crystal & space group & theory & remark & magnetic moment [μB per atom] \\
\hline
Nd2IrCu & P21/m & DFT-r2SCAN & 4f moments left out & 0.00 \\
Ti3SnNb2O13 & P2/m & r2SCAN+U & - & 0.00 \\
KZr2Se4 & P21/m & r2SCAN+rVV10 & - & 0.00 \\
RbVN2 & I-42d & r2SCAN+rVV10 & - & 0.00 \\
MgScGaO4 & P2/m & DFT-HSE06 & - & 0.00 \\
Lu$_7$CdW$_4$O$_{24}$ & P1 & r2SCAN+U & - & 0.00 \\
NiIrIn$_3$ & P2$_1$/m & DFT-PBEsol & - & 0.00 \\
Mg$_3$Sc$_4$N$_6$ & R$\bar{3}$m & DFT-r2SCAN & - & 0.00 \\
W$_8$TcSi & P4/nmm & DFT-r2SCAN & - & 0.00 \\
LiSr$_3$AlSb$_2$Se$_2$ & P2/m & r2SCANh & - & 0.00 \\
W3AlSi & P4/nmm & DFT-r2SCAN & - & 0.00 \\
CrB-type YGe & Cmcm & DFT-r2SCAN & - & 0.00 \\
dinickel germanide & P6$_3$/mmc & DFT-r2SCAN & - & 0.00 \\
TmLu$_3$Al$_8$ & R3m & DFT-r2SCAN & 4f moments left out & 0.00 \\
Pm$_2$Zr$_2$O$_7$ pyrochlore & - & DFT-r2SCAN & 4f moments left out & 0.00 \\
Nb$_4$Pb$_2$C$_3$ & P$\bar{3}$m1 & r2SCAN+rVV10 & - & 0.00 \\